Calculated properties

* SnTiO4 (Cmmm): WC theoretical Eg^dir 1.535 eV
* MgBaO2 (Cmcm): PET-OMAD-S (machine-learned potential) GH 37.90 GPa, VRH Young's modulus 100.1 GPa, highest Γ-point phonon frequency of the simulation cell 673.9 cm-1, VRH Poisson's ratio 0.320, speed of sound (longitudinal, polycrystalline) 5.266 km/s, polycrystalline shear wave velocity 2.708 km/s